Computed values

Formula & Symmetry & Method & Mean separation ⟨d⟩ between iron and its 11 closest neighbors [Å] \\
\hline
La$_{2}$CrFeB$_{8}$ & Amm2, no. 38 & r²SCAN & 2.335 \\